Calculated properties

When an O atom (bonded to 1 In and 3 Zn; 4.00 Å from the defect) at an O vacancy holding one H (charge +1; as H on metal; the missing O was bonded to 1 Ga and 2 Zn; nearest metals Ga at 1.7 Å, Zn at 2.2 Å, Zn at 2.3 Å, Ga at 3.2 Å and Ga at 3.4 Å) in amorphous InGaZnO4 is calculated with LAK on r2SCAN geometries (remark: such values missed their lab check; a learned potential made the glass), the C_Q(¹⁷O) is -2.46 MHz.